[r²SCAN] amorphous oxide of Ga and Zn in the atomic ratio 1:1, Ga atom (bonded to 4 O and 1 H; to 5 O without the defect; 2.02 Å from the defect) at an O vacancy holding one H (charge +1; as H on metal; the missing O was bonded to 1 Ga and 3 Zn; nearest metals Zn at 1.9 Å, Zn at 1.9 Å, Ga at 2.0 Å, Zn at 2.4 Å and Zn at 3.7 Å) (remark: not checked against measurements; a learned potential made the glass; without the cell's charged background, about 0.2 eV higher per unit of positive charge; with the core hole its sign may differ): initial-state Ga 1s binding-energy shift (relative to its element's mean in the defect-free film) = 0.38 eV, initial-state Ga 1s binding-energy shift (relative to the same atom without the defect) = 0.67 eV
[ωB97X-D3(BJ)] gaseous SbH2(OtBu), name: (tert-butoxo)dihydridoantimony: Sb-H distance (center to ligand) = 1.714 Å, Sb-O distance = 1.951 Å, H-Sb-H angle = 90 degrees, smallest H-Sb-O angle = 98 degrees, largest H-Sb-O angle = 99 degrees
[GGA-PBEsol] a 3-atom Mg cluster on bare Si(100), with buckled dimers (p(2×2)), lowest form found, unreacted with the surface (remark: the same calculation in r2SCAN+rVV10 missed its lab check; may include a change of the surface itself; a cluster fell apart in this method; the heaped form may be barely stable, or a saddle): binding energy per atom against isolated adatoms (positive if bound) = 0.01 eV, energy to detach one atom as an isolated adatom = 0.11 eV
[r²SCAN molecular dynamics] uncovered W(211) substrate, recoil ejection of W from the surface, kick along the outward normal to the W atom, which has 8 W-W bonds to the surface and is outermost, 0.98 nm² cell at 0 K, one trajectory after a recoil of 10.59 eV: greatest force pulling the W back = 4.86 eV/Å, rise of the W at the greatest force = 0.53 Å, angle of its flight from the normal (as the W comes clear) = 5 degrees, kinetic energy of its lateral motion (as the W comes clear) = 0.00 eV, kinetic energy of the slab (as the W comes clear) = 0.34 eV, largest displacement in the slab (as the W comes clear) = 0.15 Å
[PBE0-D3(BJ)//ωB97X-D3(BJ)] gaseous Co(CO)2(NO)(py), name: dicarbonyl(nitrosyl)(pyridine)cobalt (remark: not checked against measurements): vertical ionization energy = 7.06 eV, adiabatic ionization energy = 6.60 eV, vertical electron affinity = 0.25 eV, adiabatic electron affinity (the anion is in loosely held pieces) = 1.01 eV, anion vertical detachment energy (the anion is in loosely held pieces) = 2.41 eV
[LDA] polar orthorhombic (Pca21) Hf0.5Zr0.5O2 with uncompensated vacancies on 1.56% of the O sites, clamped to the polar phase's (111) plane at 0% biaxial strain, in its own lowest orientation, one quasi-random Hf16Zr16O63 cell (remark: not checked against measurements): calculated band gap (counting any defect levels) = 1.40 eV
[RPBE//rev-vdW-DF2] Si3H8 adsorbed on the mixed cobalt/silicon-terminated (100) face of CoSi already covered with 3.4 CO species per square nanometer, 1.17 nm² cell (remark: the same calculation in rev-vdW-DF2 missed its lab check on clean surfaces; it may split as it lands; an adsorbate has partly split; an adsorbed state may be short-lived): change in adsorption energy from the clean surface (positive if weaker) = 1.16 eV
[GGA-PBEsol] individual Mn adatom at the Zn(0001) B-step with triangular microfacets (remark: the same calculation in r2SCAN+rVV10 missed its lab check on metal adatoms; the adatom is metastable, as it's lower once it enters or rearranges the surface): adsorption energy at the step's foot, from the free atom (negative if bound) = -3.022 eV
[optB88-vdW//rev-vdW-DF2] the reaction Al(CH3)Cl2* → AlCl2* + CH3* on Co(0001) (remark: the same calculation in rev-vdW-DF2 missed its lab check; a bond is so stretched that an adsorbate may be little more than its pieces; the barrier may be far too high, as the path may not begin at the reactant's lowest pose; no saddle, as the path falls straight to the products): energy of the proposed path's top above the adsorbed reactant = 0.38 eV
[LAK with a full core hole on r²SCAN geometries] amorphous In-Ga-Zn oxide (In:Ga:Zn = 2:1:2), O atom (neighbours Zn at 1.93 Å (which has 4 O), In at 2.09 Å (5 O), In at 2.09 Å (5 O), In at 2.41 Å (6 O)), defect-free, quenched sample 2, 1 eV broadening, energy scale calibrated to ZnO's measured peak (remark: such values missed their lab check; a learned potential made the glass): onset of the O K-edge absorption (where the cross-section reaches 0.25 Mb) = 531.37 eV, centroid of the O K-edge absorption (over 528 to 548 eV) = 538.59 eV, peak energy of the O K-edge absorption (1st of 4 peaks) = 532.4 eV, peak energy of the O K-edge absorption (2nd of 4 peaks) = 534.4 eV, peak energy of the O K-edge absorption (3rd of 4 peaks) = 539.2 eV, peak energy of the O K-edge absorption (4th of 4 peaks) = 543.2 eV
[DD-PBE0 on HSE06 geometries] wurtzite GaN (P63mc), As on N's site next to Li on Ga's site, charge +1, spin 1/2, about C1 symmetry, nucleus: As with 1 N at 2.01 Å, 1 Li at 2.32 Å and 2 Ga at 2.41 to 2.46 Å, part of the defect and with the most spin (remark: a lower, rearranged state exists): quadrupole coupling eQVzz/h of ⁷⁵As = -236 MHz, net spin on the atom (in its Voronoi cell) = 0.390 electrons
[binary-encounter-Bethe (BEB) theory on G0W0 levels//ωB97X-D3(BJ)] gaseous AsH2(SH), name: (sulfanyl)arsine (remark: not checked against measurements): electron energy at the peak of the ionization cross section = 58 eV
[PBEsol ΔSCF on r²SCAN+rVV10 geometries] fluorinated wurtzite ZnO(10-10), with 11.9 F per nm², N atom (bonded to 2 C, and to Zn of the surface) of intact adsorbed pyridine, coverage 0.75 per nm² (remark: its lab check passed, but had no case like this; the surface is metastable, as it has a lower form; a bond of the surface opens): core-level N 1s binding energy (from the vacuum level of the adsorbate-free surface, calibrated to one measured line) = 406.50 eV
[r²SCAN+rVV10] hydroxylated bixbyite Y2O3(111), with 3.1 bridging OH per nm², etch step *Y + *OH + HF(g) + H2O(g) → *Y-F + H2O(g) + H2O(g) (HF turning OH into H2O, with H2O as the proton's relay), 1.94 nm² cell (remark: not checked against measurements; a higher saddle may lie on the way; a lower path may exist): overall barrier (largest rise from any state to a later one, desorption included) = 1.86 eV
[r²SCAN+rVV10] polar o-ZrO2 with 12.5% of the cations replaced by Sc and 3.12% of the O sites left vacant as compensation, (111) film at 0% biaxial strain, one quasi-random Zr28Sc4O62 cell (remark: the polar phase is strongly distorted): mean Born effective charge of Sc = 3.96 e, mean Born effective charge of Zr = 5.32 e, mean Born effective charge of O = -2.66 e
[r²SCAN] P on Si's site with added H near the interface of pseudomorphic Si0.5Ge0.5 on Si(001), 3.4 Å into the Si from interface 1 (remark: one site in one model; the passivant doesn't stay bonded at the defect; its depth differs with its charge; not checked against measurements): passivation reaction energy (negative if exothermic) exchanging atoms with H2 molecules (Fermi level at mid-gap of Si0.5Ge0.5) = 0.92 eV
[binary-encounter-Bethe (BEB) theory on G0W0 levels//ωB97X-D3(BJ)] gaseous SiMe2(OEt), name: ethoxodimethylsilicon (remark: not checked against measurements): electron energy at the peak of the ionization cross section = 72 eV
[r²SCAN+rVV10] surface of dried amorphous SiO2, with exposed Si atoms under strain and 1.4 free OH per square nanometre, C atom (bonded to H, 2 C and Mg; C-C 1.42 Å, C-Mg 2.33 Å; one of 5 alike) of intact adsorbed MgCp2, coverage 0.69 per nm² (remark: one small patch, and a learned potential made the glass; the surface is metastable, as it has a lower form; partly dissociated, with a bond stretched by over 18%; at best metastable, as a reacted form is lower): bond length C-H = 1.08 Å, height above the adsorbate-free surface's top heavy atom = 2.4 Å
[r²SCAN] monoclinic HfO2 (P21/c), In on Hf's site next to interstitial H, net spin 0 μB at charge 0 and 1 μB at charge -1 (remark: one charge is never the lowest (negative U); one charge would lose its carrier to a band; the host also self-traps holes; such values missed their lab check): emission width at 0 K (hole capture at charge -1) = 0.52 eV
[r²SCAN+rVV10] isolated slab with 6 metal-atom layers built from bulk P21/c Hf0.5Zr0.5O2 in the (-111) orientation, Hf and Zr in alternate planes, with 2 H2O taken up on each face, doped with 2 Y for Hf and 1 O vacancy per 44 Å² cell, dopants in the second cation layer at the face with the higher vacuum level before doping (remark: not checked against measurements; sensitive to the arrangement of H): mean change on doping in the bond vectors of cation layer 1 (counted from the face with the higher vacuum level before doping) = 0.48 Å, mean change on doping in the bond vectors of cation layer 2 (counted from the face with the higher vacuum level before doping) = 0.47 Å, mean change on doping in the bond vectors of cation layer 3 (counted from the face with the higher vacuum level before doping) = 0.20 Å, mean change on doping in the bond vectors of cation layer 4 (counted from the face with the higher vacuum level before doping) = 0.10 Å, mean change on doping in the bond vectors of cation layer 5 (counted from the face with the higher vacuum level before doping) = 0.05 Å, mean change on doping in the bond vectors of cation layer 6 (counted from the face with the higher vacuum level before doping) = 0.04 Å
[HSE06 on r²SCAN geometries] amorphous oxide of In and Zn in the atomic ratio 1:2, In atom (bonded to 6 O; 3.95 Å from the defect) at interstitial H (charge -1; as H on metal; nearest metals Zn at 1.8 Å, In at 1.9 Å, In at 2.3 Å, Zn at 2.8 Å and Zn at 3.2 Å) (remark: such values missed their lab check, which had only other elements; a learned potential made the glass; usually not the lowest form at this charge; includes a lasting rearrangement of the glass): quadrupole coupling C_Q of ¹¹⁵In = -155 MHz
[HSE06 on r²SCAN geometries] amorphous oxide of In and Ga in the atomic ratio 1:2, O atom (bonded to 3 In and 1 Ga; 3.68 Å from the defect) at interstitial H (charge +1; as a hydroxyl; nearest metals Ga at 2.4 Å, In at 2.6 Å, In at 2.7 Å, In at 3.0 Å and Ga at 3.1 Å) (remark: such values missed their lab check; a learned potential made the glass): quadrupole coupling C_Q of ¹⁷O = 2.32 MHz
[G0W0@ωB97X-D3(BJ)//ωB97X-D3(BJ)] gaseous SiMe2(NH2), name: amidodimethylsilicon (remark: not checked against measurements): binding energy of occupied level 7 (counted from the highest, with levels of like energy grouped) = 12.7 eV, binding energy of occupied level 8 (counted from the highest, with levels of like energy grouped) = 13.9 eV, binding energy of occupied level 9 (counted from the highest, with levels of like energy grouped) = 14.4 eV, binding energy of occupied level 10 (counted from the highest, with levels of like energy grouped) = 16.5 eV, binding energy of occupied level 11 (counted from the highest, with levels of like energy grouped) = 16.7 eV, binding energy of occupied level 12 (counted from the highest, with levels of like energy grouped) = 22.2 eV
[r²SCAN molecular dynamics] AlN(0001) with an F to top-Al ratio of 3:4, recoil ejection of AlF from the surface, kick along the outward normal to the group AlF as a whole, which has 3 Al-N bonds to the surface and whose Al lies 1.67 Å below the highest atom, 1.00 nm² cell at 0 K, one trajectory after a recoil of 13.59 eV: gain in potential energy (at 7.2 fs) = 1.47 eV, gain in potential energy (at 14.85 fs) = 4.22 eV, gain in potential energy (at 23.82 fs) = 7.17 eV, gain in potential energy (at 36.22 fs) = 10.11 eV, gain in potential energy (at 55.01 fs) = 10.67 eV, gain in potential energy (at 77.46 fs) = 10.29 eV
[r²SCAN+rVV10] non-polar orthorhombic (Pbcn) HfO2 with Sc on 6.25% of the cation sites and W on 3.12% of the cation sites, stress-free, one quasi-random Hf29Sc2WO64 cell: mean Bader charge of Sc = 2.15 e, mean Bader charge of Hf = 2.74 e, mean Bader charge of W = 3.18 e, mean Bader charge of O = -1.36 e
[RPBE on r²SCAN geometries] osmium (Os) (P6_3/mmc), vacancy-assisted chromium migration, on Os's site, paired with a vacancy of Os: magnetic moment of Cr (at the transition state) = 0 μB
[rev-vdW-DF2] Cu(110) (clean surface), ordered monolayer of the amine C10H6F17N (R-NH2 → RNH2*, R = 1H,1H,2H,2H-perfluorodecyl), 3.72 molecules per nm², 2 per cell (remark: this kind of calculation missed its lab check): monolayer thickness (from the uncoated surface's top atom to the molecules', not counting H) = 14.4 Å
[ωB97X-D3(BJ)] the transition state of the gas-phase ligand exchange Si(CH2CH3)3(CH3) + Zn(C2H5)2 → Si(CH2CH3)4 + Zn(C2H5)(CH3), singlet path: Si-C distance (breaking bond) = 2.36 Å, Si-C Mayer bond order (breaking bond) = 0.40, Zn-C distance (breaking bond) = 2.12 Å, Zn-C Mayer bond order (breaking bond) = 0.49, Si-C distance (forming bond) = 2.37 Å, Si-C Mayer bond order (forming bond) = 0.44
[harmonic transition-state theory on optB88-vdW//rev-vdW-DF2] reaction Ru(PhEt)(chd)* + O* → Ru(cyclo[C(CH2CH2)CHCHCHCHCH])(chd)* + OH* on Ru(10-15), PhEt: ethylbenzene, chd: 1,3-cyclohexadiene (remark: the same calculation in rev-vdW-DF2 missed its lab check on barriers; a bond is so stretched that an adsorbate may be little more than its pieces; an adsorbate's ring lies on the surface, and has nearly left its metal): log10 of the forward rate constant in s⁻¹ (200 °C, per site at unit coverages) = -6.0, log10 of the forward rate constant in s⁻¹ (300 °C, per site at unit coverages) = -2.9, log10 of the forward rate constant in s⁻¹ (400 °C, per site at unit coverages) = -0.8
[G0W0@ωB97X-D3(BJ)//ωB97X-D3(BJ)] gaseous RhHF2, name: difluorohydridorhodium (remark: not checked against measurements): binding energy of occupied level 13 (counted from the highest, with levels of like energy grouped) = 16.2 eV, binding energy of occupied level 14 (counted from the highest, with levels of like energy grouped) = 16.4 eV, binding energy of occupied level 15 (counted from the highest, with levels of like energy grouped) = 16.9 eV, binding energy of occupied level 16 (counted from the highest, with levels of like energy grouped) = 17.3 eV, binding energy of occupied level 17 (counted from the highest, with levels of like energy grouped) = 35.4 eV, binding energy of occupied level 18 (counted from the highest, with levels of like energy grouped) = 36.1 eV
[r²SCAN+rVV10] polar o-Hf0.75Zr0.25O2 with 6.25% of the cations replaced by Mg and 3.12% of the O sites left vacant as compensation, stress-free, one quasi-random Hf23Zr7Mg2O62 cell, uniform polarization reversal with oxygen crossing the cation planes, through Pbcm: mean travel of the anions relative to the cations = 0.741 Å, effective charge of an anion over its travel = -2.00 e
[LAK with a full core hole on r²SCAN geometries] amorphous oxide of Ga and Zn in the atomic ratio 2:1, O atom (neighbours Ga at 1.84 Å (which has 4 O), Ga at 1.84 Å (4 O), Zn at 2.05 Å (4 O); 2.13 Å from the defect) at an O vacancy (charge +2; the missing O was bonded to 1 Ga and 2 Zn; nearest metals Ga at 1.9 Å, Zn at 2.9 Å, Ga at 2.9 Å, Zn at 3.0 Å and Zn at 3.1 Å), 1 eV broadening, energy scale calibrated to ZnO's measured peak (remark: not checked against measurements; a learned potential made the glass): peak cross-section of the O K-edge absorption (1st of 4 peaks) = 1.08 Mb, peak cross-section of the O K-edge absorption (2nd of 4 peaks) = 1.00 Mb, peak cross-section of the O K-edge absorption (3rd of 4 peaks) = 0.60 Mb, peak cross-section of the O K-edge absorption (4th of 4 peaks) = 0.39 Mb